compound, space group, method, polycrystalline longitudinal elastic wave velocity vl [km s⁻¹], vt (polycrystal) [km s⁻¹], Debye temperature ΘD from the average sound velocity [K]
monoclinic Ba4Zn2PNAs2, Pm, PBEsol, 3.535, 1.906, 209.2